Calculated properties

adsorbate-free Ru(0001), surface Ru atom (bonded to H and 9 Ru; level with the adsorbate-free surface's top heavy atom; one of 6 alike) beside reacted SiH3(NiPr2) (split into C6H14NSi (on Ru) and 3 × H (on Ru)), at a coverage of 0.99/nm² by RPBE ΔSCF on r²SCAN+rVV10 geometries (remark: its lab check passed, but had no case like this; other products may be lower) -> EB(Ru 3d5/2) (EF = 0, calibrated to one experimental line) 279.69 eV, XPS chemical shift of Ru 3d5/2 from the substrate component -0.31 eV